First-principles data

## Te-substituted rutile TiO2 (1 Te_Ti per 8-f.u. cell), stress-free, space group Cm
r2SCAN+rVV10 results
remark: not checked against measurements
effective coordination number of Te: 5.6
largest displacement of Te from its ideal site: 0.08 Å
largest displacement of O from its ideal site: 0.16 Å

## Te-doped t-HfO2 (P42/nmc, 3.12% Te on cation sites), zero stress, one Hf31TeO64 special quasirandom structure (SQS)
r2SCAN+rVV10 results
effective coordination number of Te: 4.7
mean bond length of Te: 2.072 Å
effective coordination number of Hf: 6.5
mean bond length of Hf: 2.131 Å
effective coordination number of O: 3.2
mean bond length of O: 2.130 Å

## antipolar orthorhombic (Pbca) Hf0.5Zr0.5O2 with Te on 6.25% of the cation sites, stress-free, one quasi-random Hf15Zr15Te2O64 cell
r2SCAN+rVV10 results
effective coordination number of Te: 4.6
mean bond length of Te: 2.078 Å
effective coordination number of Hf: 6.9
mean bond length of Hf: 2.138 Å
effective coordination number of Zr: 6.8
mean bond length of Zr: 2.150 Å

## polar orthorhombic (Pca21) ZrO2 with Te on 3.12% of the cation sites, stress-free, one quasi-random Zr31TeO64 cell
r2SCAN+rVV10 results
effective coordination number of Te: 4.6
mean bond length of Te: 2.063 Å
effective coordination number of Zr: 6.8
mean bond length of Zr: 2.148 Å
effective coordination number of O: 3.4
mean bond length of O: 2.145 Å

## polar Pca2₁ phase of HfO2 with 12.5 cat.% Te, zero stress, one Hf28Te4O64 special quasirandom structure (SQS)
r2SCAN+rVV10 results
effective coordination number of Te: 4.7
mean bond length of Te: 2.070 Å
effective coordination number of Hf: 6.8
mean bond length of Hf: 2.135 Å
effective coordination number of O: 3.3
mean bond length of O: 2.128 Å